Simulation summary

compound & theory & remark & relative energy of the substitutional Zr–vacancy pair on Rh sites, referenced to the most stable Zr state there [eV] \\
\hline
diffusion of Zr along the fcc Rh Σ5 (310)[001] symmetric tilt GB & DFT (PBEsol) & the same calculation in r2SCAN missed its lab check; may depend on the cell's width & 1.32 \\